* CdTe, v_Cd–F_Te complex, charge -1, atom: Te with 3 Cd at 2.77 to 2.79 Å, 2.5 Å from the defect: r2SCAN ΔSCF (remark: such values missed their lab check, which had only other elements) Te 3d XPS chemical shift relative to the defect-free host -0.74 eV, initial-state Te 3d binding-energy shift with respect to the pristine crystal -0.75 eV, final-state contribution to the Te 3d core-level shift relative to the perfect crystal 0.01 eV
* GaP, v_Ga–Te_P complex, charge -2, atom: Te with 3 Ga at 2.61 Å, part of the defect: PBEsol ΔSCF on r2SCAN geometries (remark: such values missed their lab check, which had only other elements; one k-point can split like atoms by about 0.3 eV) Te 3d core-level binding energy shift relative to substitutional Te on the P site in charge state +1 -1.23 eV